Calculated properties

monoclinic InGaZnO₄ (indium gallium zinc oxide) (P2/m), vacancy–tin defect pair (VIn–SnIn), Ga and Zn ordered in rows, charge -1, spin 1/2, on the In site with 6 O at a mean 2.19 Å and the In site with 6 O at a mean 2.19 Å, about C1 symmetry, nucleus: Zn with 5 O at 1.97 to 2.20 Å, 2.02 Å from the atom with the most spin / PBEsol on HSE06 geometries (remark: the isotropic part lacks core polarization) / a_iso(⁶⁷Zn) -23.1 MHz / axial hyperfine parameter b(⁶⁷Zn) (where A∥ = a + 2b) 5.81 MHz
wurtzite ZnO (P63mc), N on O's site next to N on O's site, charge -1, spin 1/2, about Cs symmetry, nucleus: Zn with 1 N at 1.93 Å and 3 O at 2.00 to 2.02 Å, 1.93 Å from the atom with the most spin / PBEsol on HSE06 geometries (remark: the isotropic part lacks core polarization) / a_iso(⁶⁷Zn) -12.9 MHz / axial hyperfine parameter b(⁶⁷Zn) (where A∥ = a + 2b) 1.84 MHz